Calculated properties

- an O vacancy with added F near the interface of monoclinic HfO2(001) on amorphous SiO2, 0.8 Å into the monoclinic HfO2 from interface 2: HISS (remark: one site in one model; a lower state of another sort isn't counted; not checked against measurements) binding energy (positive if bound) relative to a free F atom (Fermi level at the VBM of monoclinic HfO2) 3.10 eV, binding energy (positive if bound) relative to a free F atom (Fermi level at mid-gap of monoclinic HfO2) 6.36 eV